Computed values

According to PBEsol, triiron boride (Fe<sub>3</sub>B) (space group I-42m, No. 121) (ε<sub>biax</sub> = -3% in the (001) plane) has an ε<sub>⊥</sub> (normal to the (001) plane) of 2.182 %.

At the r2SCAN level, Hf<sub>2</sub>Ir<sub>2</sub>Co<sub>2</sub>InGa (space group P-4m2, No. 115) (ε<sub>biax</sub> = -2% in the (001) plane) shows an ε<sub>⊥</sub> (normal to the (001) plane) of 1.902 %.

At the r2SCAN level, Lu<sub>3</sub>Ru<sub>2</sub>Al (space group P4/mmm, No. 123) (ε<sub>biax</sub> = -2.4% in the (001) plane) shows an ε<sub>⊥</sub> (normal to the (001) plane) of 2.871 %.

According to r2SCAN, Pt<sub>4</sub>Cu<sub>3</sub>Al (space group I4/mmm, No. 139) (ε<sub>biax</sub> = -2% in the (001) plane) has an ε<sub>⊥</sub> (normal to the (001) plane) of 3.294 %.

At the r2SCAN level, TiPtGe (space group P4/nmm, No. 129) (ε<sub>biax</sub> = +0.75% in the (001) plane) shows an ε<sub>⊥</sub> (normal to the (001) plane) of -0.727 %.

At the PBEsol level, BaFe<sub>2</sub>Se<sub>4</sub> (space group I4/m, No. 87) (ε<sub>biax</sub> = +1.5% in the (001) plane) (remark: not the ground state) shows an ε<sub>⊥</sub> (normal to the (001) plane) of -0.541 %.

According to PBEsol, VMnAl2 (space group P4/mmm) (-1.5% biaxial strain in the (001) plane) has an ε<sub>⊥</sub> (normal to the (001) plane) of 2.812 %.

At the r2SCAN level, Al3N2As (space group I-4m2) (+1.5% biaxial strain in the (001) plane) shows an ε<sub>⊥</sub> (normal to the (001) plane) of -2.221 %.

According to PBEsol, FeNi<sub>4</sub>Zn<sub>3</sub> (space group P4/mmm, No. 123) (ε<sub>biax</sub> = +1% in the (001) plane) has an ε<sub>⊥</sub> (normal to the (001) plane) of -1.527 %.

According to r2SCAN, BaCuGa<sub>3</sub> (space group I4mm, No. 107) (ε<sub>biax</sub> = +0.8% in the (001) plane) has an ε<sub>⊥</sub> (normal to the (001) plane) of -0.855 %.

According to r2SCAN, La5PSb4 (space group I4/mmm) (+2.4% biaxial strain in the (001) plane) has an ε<sub>⊥</sub> (normal to the (001) plane) of -0.645 %.

At the PBEsol level, FeNi<sub>9</sub>Zn<sub>2</sub> (space group P4/mmm, No. 123) (ε<sub>biax</sub> = -1% in the (001) plane) shows an ε<sub>⊥</sub> (normal to the (001) plane) of 1.240 %.